{"formula": "IrPtAl2(110)", "sg": "#123", "case": "film thickness 8.2 Å", "xc": "DFT-LDA", "work function [eV]": 5.27}